crystal	symmetry	system	theory	remark	¹³⁹La A-tensor principal component (smallest in magnitude) [MHz]	intermediate-magnitude principal value of the HFC tensor A(¹³⁹La) [MHz]	largest-magnitude principal value of the ¹³⁹La hyperfine tensor [MHz]
monoclinic ZrO2	P2_1/c	Nb_{Zr}-La_{Zr} pair, charge -1, spin 1/2, about C1 symmetry, nucleus: La with 7 O at 2.27 to 2.45 Å, part of the defect, 3.37 Å from the atom with the most spin	HSE06	hardly checked against measurements for such a metal; the isotropic part lacks core polarization	1.73	2.04	3.65